Simulation summary

AlHo4S2(023) slab in Cmcm / r2SCAN+rVV10 / E_vac − E_F: 3.29 eV
Ru2ThGe2(105) slab in I4/mmm / DFT-r2SCAN / E_vac − E_F: 3.72 eV
fcc Ir(331) slab / DFT-r2SCAN / E_vac − E_F: 5.08 eV [experiment: Ir (Fm-3m): work function 5.67 eV (one particular crystal face)]
FeCo4Ni4 in I4/mmm, (211) surface / DFT-r2SCAN / E_vac − E_F: 4.47 eV
SnMgGd(110) slab in I4/mmm / DFT-r2SCAN / E_vac − E_F: 3.83 eV
Nd3Pt8Ga3 in C2/m, (100) surface / DFT-r2SCAN / E_vac − E_F: 3.36 eV
VFe2Si(211) slab in Fm-3m / DFT-r2SCAN / E_vac − E_F: 4.12 eV
In3Nd10Te3(10-10) slab in P-62m / DFT-r2SCAN / E_vac − E_F: 3.64 eV